Crystal, Symmetry, Case, Theory, Remark, Result
cubic diamond (C), -, "substitutional Cd, +1 charge state with 3 unpaired e⁻, excluding scattering by free carriers", PBEsol (partly with r2SCAN force constants) + T-matrix and Boltzmann transport, "the same calculation in r2SCAN missed its lab check on dopants that give free carriers; leaves out scattering by the defect's spin or reorientation; rough, as it's largely extrapolated to long waves; from a small supercell, whose images affect the defect strongly", phonon thermal conductivity at room temperature and a defect density of 1 × 10²¹ cm⁻³ 113 W m⁻¹ K⁻¹
single Ru adatom on uncoated InP(110), -, any adsorbate–surface reaction included, GGA-PBEsol, "the same calculation in r2SCAN+rVV10 missed its lab check; an atom lies within the surface; it reacts with the surface, and a lower structure may well be missing", "adatom adsorption energy vs. free atom, sign chosen so that positive means bound 5.68 eV"
β-Si3N4, P63/m, "Se on N's site, 2c (on the threefold axis) N site, charge +1, no free-carrier scattering, 1e20 defects/cm³, averaged over directions", HSE06 (partly with r2SCAN force constants) + T-matrix and Boltzmann transport, the same calculation in r2SCAN missed its lab check on dopants that give free carriers; the defect's scattering is probably a little low; this method makes the pure crystal's conductivity far too high, additional thermal resistivity at room temperature 6.7 m K/kW
substitutional Sc on the Mo site in freestanding 2H-MoTe2 monolayer, -, -, r2SCAN+rVV10, "a lower bound, as the guest's own compounds aren't counted; not checked against measurements", "neutral defect formation energy under Mo-rich conditions, with μ_Sc referenced to hcp Sc -0.83 eV; neutral defect formation energy under Te-rich conditions, with μ_Sc referenced to hcp Sc -1.49 eV"
the reaction Ni(CO)4* → Ni(CO)3* + CO* on Al/Ni-terminated NiAl(110), -, -, harmonic transition-state theory on RPBE//rev-vdW-DF2, -, "log10 of the reverse rate constant in s⁻¹ at 300 °C, per site at unit coverages -2.7; base-10 logarithm of the reactive sticking coefficient at 300 °C -12.8"
H2 adsorbed on Al-terminated θ-CuAl2(001) precovered with 15.7 Al per nm², -, surface cell area 1.46 nm², rev-vdW-DF2, "a stray imaginary mode, so a lower structure may lie near", H–H bond distance in the adsorbate 0.75 Å
H-covered 4H-SiC(0001) with bilayer steps, -, "reaction NH2(g) + H* → NH3(g) (abstraction by a radical) at a surface C atom at a step's edge, 2.62 nm² cell", HSE06-D3(BJ)//r2SCAN+rVV10, r2SCAN+rVV10 missed its lab check on barriers, "surface reaction barrier from the adsorbed reactant, E_act 0.32 eV; ETS − E(separated reactants) 0.10 eV; backward barrier from the adsorbed products 0.73 eV; effective energy barrier including the desorption step (largest climb from any state to any later state) 0.32 eV"
the gas-phase dissociation CrO2Me2 → Cr(O)Me2 + O, -, -, PBE0-D3(BJ)//ωB97X-D3(BJ), not checked against measurements; the double hybrid and the other functionals disagree, BDE(0 K) 4.67 eV
Cl substituting for Co at the coincidence interface of Si-terminated CoSi2(111) with Si-terminated 3C-SiC(111), -, "1 solute per 1.10 nm², 9:13 surface unit cell match, twist angle 13.9°, SiC strain 1.5% and 1.5%", RPBE, "the same calculation in r2SCAN missed its lab check; an idealized interface, with no sites tried inside the SiC; a lower, rearranged form isn't counted", "Δ(2γ_int) per solute atom in the Rice-Wang model, solute on the CoSi2 fracture surface (negative = embrittling) -2.93 eV"
Mo(CH2CHCH2)4* dissociation to Mo(CH2CHCH2)3(CH2CHCH)* + H* at the (110) surface of molybdenum, -, -, optB88-vdW//rev-vdW-DF2, this method puts whole depositions too far uphill, ΔE of reaction with adsorbates at infinite separation -4.10 eV
gas-phase reaction PH2(NCO) → PH + HNCO, -, -, ωB97M(2)//PBE0-D3(BJ), not checked against measurements, ΔH_rxn at 298 K 210.5 kJ mol⁻¹
the gas-phase dissociative ionization e⁻ + GeMe2 → GeMe⁺ + CH3 + 2 e⁻, -, -, ωB97M-V//ωB97X-D3(BJ), not checked against measurements; a structure keeps a stray imaginary mode, thermochemical threshold Eth(0 K) 9.63 eV